hydrogen interstitial in melt-quenched amorphous InGaZnO4 (270 K/ps)
functional: DFT-HSE06
remark: a learned potential made the glass; not checked against measurements; some of its traps are shallow in r2SCAN, and may ionise in a larger cell
standard deviation across sites of the energy of a hydroxyl next to two trapped electrons relative to the hydride in charge state -1: 0.41 eV

H interstitial in amorphous In-Ga-Zn-O (In:Ga:Zn = 5:1:3)
functional: HSE06 (relaxed in HSE06)
remark: a learned potential made the glass; not checked against measurements; some of its traps are shallow in r2SCAN, and may ionise in a larger cell
standard deviation across sites of the energy of a hydroxyl next to two trapped electrons relative to the hydride in charge state -1: 0.32 eV

interstitial H in amorphous In-Zn oxide (In:Zn = 1:1)
functional: DFT-HSE06
remark: a learned potential made the glass; not checked against measurements; some of its traps are shallow in r2SCAN, and may ionise in a larger cell
standard deviation across sites of the energy of a hydroxyl next to two trapped electrons relative to the hydride in charge state -1: 0.54 eV

H interstitial in an amorphous In-Ga mixed oxide (In:Ga = 1:1 by moles of metal)
functional: DFT-HSE06
remark: a learned potential made the glass; not checked against measurements; some of its traps are shallow in r2SCAN, and may ionise in a larger cell
standard deviation across sites of the energy of a hydroxyl next to two trapped electrons relative to the hydride in charge state -1: 0.35 eV